formula, space group, functional, remark, ΔE_mix vs. I4/mmm TiPt8 and I4/mmm TiAu8 [meV atom⁻¹]
orthorhombic intermetallic TiPtAu7, "Imm2, orthorhombic", r²SCAN+SOC, doubtful: it includes the strain energy of another functional's geometry, 15.13